Simulation summary

According to rev-vdW-DF2, the reaction RhCl(PF3)2* → RhCl(PF3)* + PF3* on Rh(111) (remark: it probably has a faster way to split) has a Rh-P bond length in the transition state (breaking bond) of 3.09 Å, a TS imaginary mode frequency with a frozen slab (absolute value) of 31 1/cm, a net Bader charge of the adsorbate at the transition state of -0.25 e and a ΔE_ZPE‡ for the forward reaction of -0.01 eV.